Computed values

Task: estimate the LDA result for Nb3 S5 Te3 Zr1 (P3m1).
Answer: density of states within about 0.4 eV of the Fermi level 0.603 states/eV per atom

Q: What does optB88-vdW give for As2 S2 Se2 Sr1 (P1)?
A: The energy of mixing from SrAs2S4 and SrAs2Se4 in the P1 structure is -0.376 meV/atom.

Q: What does PBEsol give for Mg3 Os1 Sc2 (P4/mmm)?
A: The volume is 20.7 Å³ per atom.

Q: What does HSE06 give for Mg1 S1 (I-4m2) (same cell size and shape as MnS)?
A: The theoretical band gap is 4.62 eV.

Q: What does PBEsol give for Ag4 Sb2 Sr1 (R-3m)?
A: The lowest optical phonon at the zone centre (negative if imaginary) is 44.22 cm⁻¹.

Q: What does MACE-MPA-0+D3(BJ) (machine-learned potential) give for K3 O4 Sr2 Tl1 (Cm)?
A: The transverse speed of sound in a polycrystal is 1.935 km/s and the elastic Debye temperature is 232.0 K.

Task: estimate the PBEsol result for Co2 Cu1 Y2 (Immm).
Answer: volume 17.0 Å³ per atom

Task: estimate the optB88-vdW result for ordered TiS₁.₂₅Se₀.₇₅ (Pm).
Answer: density of states within about 0.4 eV of the Fermi level 0.307 states/eV per atom

Q: What does r2SCAN give for antifluorite Mg₂C (+0.75% (110) biaxial strain)?
A: The volume is 13.4 Å³ per atom.

Task: estimate the DD-RSH-CAM result for Ag1 Al1 S2 (R-3m).
Answer: theoretical band gap 3.10 eV
Experiment gives Ag1 Al1 S2 (chalcopyrite, I-42d) a band gap of 3.13 eV.

Q: What does r2SCAN give for BaSbAs (P3m1)?
A: The energy of formation is -0.85 eV per atom.

Task: estimate the PBEsol result for Be1 Cd1 Se4 Zn2 (R3m).
Answer: hole mass (harmonic mean over directions) 0.315 m_e, shear modulus (Hill average) 25.85 GPa, Young's modulus (Hill average) 68.18 GPa, elastic constant C11 97.53 GPa and elastic constant C12 42.22 GPa

Q: What does PBEsol give for Ga4AlN4As (I-4m2)?
A: The energy of formation is -0.51 eV per atom.

Q: What does AM05+SOC give for BaCa2Mg (Fm-3m)?
A: The density of states within about 0.2 eV of the Fermi level is 0.794 states/eV per atom.

Task: estimate the PBEsol result for Rb2Au2SeS (Amm2).
Answer: mean electronic relative permittivity 4.745 and long-wavelength refractive index (mean over directions) 2.178

Q: What does HSE12 give for Y2Se2Te (Immm)?
A: The theoretical smallest direct gap is 2.891 eV.